First-principles data

amorphous SiO2 (OH/Si = 1/6, modeled as Si36O75H6), reaction Si-OH + HBr → Si-Br + H2O of one molecule with one Si-OH bond, for a representative 1.61 Å bond between the Si under attack (bound to 4 O) and the leaving-group O (bound to 1 H and 1 Si, bond angle 125°) | transition-state theory on r2SCAN+rVV10 (remark: not checked against measurements; the glass is a bond-switching model; rough, as the saddle's unstable mode wasn't resolved; a higher saddle may lie on the way; no tunnelling or back reaction) | log10 of the prefactor in s⁻¹ (including the zero-point term, 25 °C) 10.4 | log10 of the rate constant in s⁻¹ (once the molecule is beside the bond, 400 °C) 0.6 | log10 of the rate per bond in s⁻¹ (in equilibrium with the gas at 1 bar, 400 °C) -4.2 | log10 of the prefactor in s⁻¹ (including the zero-point term, 400 °C) 11.2 | log10 of the rate constant in s⁻¹ (once the molecule is beside the bond, 900 °C) 5.3 | log10 of the rate per bond in s⁻¹ (in equilibrium with the gas at 1 bar, 900 °C) -0.3
SiOCN (amorphous, 11 at% H, model formula Si40O40N18C10H14), reaction Si-O + CH3OH → Si-OCH3 + H-O of one molecule with one Si-O bond, scission of a representative 1.64 Å bond, with 2 O and 2 C around the attacked silicon and 2 Si subtending 120° at the leaving oxygen | transition-state theory on r2SCAN+rVV10 (remark: not checked against measurements; the glass is a bond-switching model; other bonds change too; the attacked bond doesn't fully break; no tunnelling or back reaction) | log10 of the prefactor in s⁻¹ (including the zero-point term, 25 °C) 10.5 | log10 of the rate constant in s⁻¹ (once the molecule is beside the bond, 400 °C) -10.1 | log10 of the rate per bond in s⁻¹ (in equilibrium with the gas at 1 bar, 400 °C) -12.2 | log10 of the prefactor in s⁻¹ (including the zero-point term, 400 °C) 10.3 | log10 of the rate constant in s⁻¹ (once the molecule is beside the bond, 900 °C) -1.5 | log10 of the rate per bond in s⁻¹ (in equilibrium with the gas at 1 bar, 900 °C) -5.6
Al3O3N in the amorphous state, reaction Al-N + H2 → Al-H + H-N of one molecule with one Al-N bond, one low-product-energy Al–N bond of 1.93 Å, attacked Al with 2 O and 2 N neighbours, leaving N with 4 Al neighbours, bond angles of 100°, 107° and 107° to it at the leaving N | transition-state theory on r2SCAN+rVV10 (remark: not checked against measurements; a learned potential made the glass; other bonds change too; no tunnelling or back reaction) | log10 of the prefactor in s⁻¹ (including the zero-point term, 25 °C) 14.0 | log10 of the prefactor in s⁻¹ (including the zero-point term, 400 °C) 13.5 | log10 of the prefactor in s⁻¹ (including the zero-point term, 900 °C) 13.3
Si4O5N2 in the amorphous state, reaction Si-N + H2 → Si-H + H-N of one molecule with one Si-N bond, one representative 1.73 Å bond, attacked Si coordinated by 2 O and 2 N, leaving N by 3 Si at 131° and 131° to that bond | transition-state theory on r2SCAN+rVV10 (remark: not checked against measurements; a learned potential made the glass; rough, as the saddle's unstable mode wasn't resolved; the attacked bond doesn't fully break; a higher saddle may lie on the way; no tunnelling or back reaction) | log10 of the prefactor in s⁻¹ (including the zero-point term, 25 °C) 10.4 | log10 of the rate constant in s⁻¹ (once the molecule is beside the bond, 400 °C) -9.7 | log10 of the rate per bond in s⁻¹ (in equilibrium with the gas at 1 bar, 400 °C) -13.5 | log10 of the prefactor in s⁻¹ (including the zero-point term, 400 °C) 10.5 | log10 of the rate constant in s⁻¹ (once the molecule is beside the bond, 900 °C) -1.2 | log10 of the rate per bond in s⁻¹ (in equilibrium with the gas at 1 bar, 900 °C) -5.1
amorphous GeS2, reaction Ge-S + H2S → Ge-SH + H-S of one molecule with one Ge-S bond, at one 2.26 Å bond picked as typical, with the attacked Ge bonded to 4 S, and the leaving S to 2 Ge at an angle of 82° to the bond | transition-state theory on r2SCAN+rVV10 (remark: not checked against measurements; a learned potential made the glass; no tunnelling or back reaction) | log10 of the prefactor in s⁻¹ (including the zero-point term, 900 °C) 12.7
HfO2 in the amorphous state, reaction Hf-O + H2S → Hf-SH + H-O of one molecule with one Hf-O bond, bond selected as typical, Hf–O distance 2.01 Å, first shell of 5 O for the attacked Hf and 3 Hf for the leaving O, Hf–O–Hf angles involving the bond 104°, 137° | transition-state theory on r2SCAN+rVV10 (remark: not checked against measurements; a learned potential made the glass; other bonds change too; the attacked bond doesn't fully break; no tunnelling or back reaction) | log10 of the prefactor in s⁻¹ (including the zero-point term, 25 °C) 14.2 | log10 of the prefactor in s⁻¹ (including the zero-point term, 400 °C) 13.5 | log10 of the prefactor in s⁻¹ (including the zero-point term, 900 °C) 13.3
amorphous GeO2, reaction Ge-O + CH3OH → Ge-OCH3 + H-O of one molecule with one Ge-O bond, at one 1.75 Å bond picked for a low transition state, with the attacked Ge bonded to 4 O, and the leaving O to 2 Ge at an angle of 113° to the bond | transition-state theory on r2SCAN+rVV10 (remark: not checked against measurements; a learned potential made the glass; the attacked bond doesn't fully break; no tunnelling or back reaction) | log10 of the prefactor in s⁻¹ (including the zero-point term, 900 °C) 13.5
hydrogenated amorphous silicon-carbon alloy (a-SiC:H) with 42 at.% H (model composition Si40C44H60), reaction Si-CH3 + H2S → Si-SH + CH4 of one molecule with one Si-CH3 bond, single typical site, bond length 1.86 Å, first shell of target Si: 4 C, of leaving C: 3 H and 1 Si, angles to the bond at C: 107°, 113°, 114° | transition-state theory on r2SCAN+rVV10 (remark: not checked against measurements; the glass is a bond-switching model; the highest of 2 saddles; no tunnelling or back reaction) | log10 of the prefactor in s⁻¹ (including the zero-point term, 25 °C) 11.8 | log10 of the rate constant in s⁻¹ (once the molecule is beside the bond, 400 °C) -7.1 | log10 of the rate per bond in s⁻¹ (in equilibrium with the gas at 1 bar, 400 °C) -15.1 | log10 of the prefactor in s⁻¹ (including the zero-point term, 400 °C) 12.2 | log10 of the rate constant in s⁻¹ (once the molecule is beside the bond, 900 °C) 1.3 | log10 of the rate per bond in s⁻¹ (in equilibrium with the gas at 1 bar, 900 °C) -6.2
SnO2 in the amorphous state, reaction Sn-O + NH3 → Sn-NH2 + H-O of one molecule with one Sn-O bond, single 2.01 Å bond picked for low TS energy, attacked Sn 6-fold coordinated by O, leaving O 3-fold coordinated by Sn with its other bonds at 132° and 138° to this one | transition-state theory on r2SCAN+rVV10 (remark: not checked against measurements; a learned potential made the glass; other bonds change too; includes the molecule's move from another atom, where it may react more easily; the attacked bond doesn't fully break; no tunnelling or back reaction) | log10 of the prefactor in s⁻¹ (including the zero-point term, 25 °C) 14.4 | log10 of the prefactor in s⁻¹ (including the zero-point term, 400 °C) 13.5 | log10 of the prefactor in s⁻¹ (including the zero-point term, 900 °C) 13.2
WO3 in the amorphous state, reaction W-O + H2 → W-H + H-O of one molecule with one W-O bond, representative W–O bond, 1.69 Å long, attacked W 5-coordinated by O, leaving O 1-coordinated by W | transition-state theory on r2SCAN+rVV10 (remark: not checked against measurements; a learned potential made the glass; its cells are open ones, with large voids; reducing the cations instead may be far more favourable; the attacked bond doesn't fully break; no tunnelling or back reaction) | log10 of the prefactor in s⁻¹ (including the zero-point term, 25 °C) 11.0 | log10 of the prefactor in s⁻¹ (including the zero-point term, 400 °C) 10.8 | log10 of the prefactor in s⁻¹ (including the zero-point term, 900 °C) 10.6
amorphous GeSe2, reaction Se-Se + HCl → Se-Cl + H-Se of one molecule with one Se-Se bond, at one 2.35 Å bond picked as typical, with the attacked Se bonded to 1 Se and 1 Ge, and the leaving Se to 1 Se and 1 Ge at an angle of 96° to the bond | transition-state theory on r2SCAN+rVV10 (remark: not checked against measurements; a learned potential made the glass; other bonds change too; the highest of 2 saddles; the attacked bond doesn't fully break; no tunnelling or back reaction) | log10 of the prefactor in s⁻¹ (including the zero-point term, 25 °C) 13.7 | log10 of the rate constant in s⁻¹ (once the molecule is beside the bond, 400 °C) 1.5 | log10 of the rate per bond in s⁻¹ (in equilibrium with the gas at 1 bar, 400 °C) -3.8 | log10 of the prefactor in s⁻¹ (including the zero-point term, 400 °C) 13.2 | log10 of the rate constant in s⁻¹ (once the molecule is beside the bond, 900 °C) 6.4 | log10 of the rate per bond in s⁻¹ (in equilibrium with the gas at 1 bar, 900 °C) 0.6
As2Se3 in the amorphous state, reaction Se-Se + H2 → Se-H + H-Se of one molecule with one Se-Se bond, typical homopolar bond of 2.36 Å, target Se with 1 Se and 1 As neighbours, departing Se with 1 Se and 1 As neighbours, making 108° with the bond | transition-state theory on r2SCAN+rVV10 (remark: not checked against measurements; a learned potential made the glass; other bonds change too; no tunnelling or back reaction) | log10 of the prefactor in s⁻¹ (including the zero-point term, 900 °C) 12.0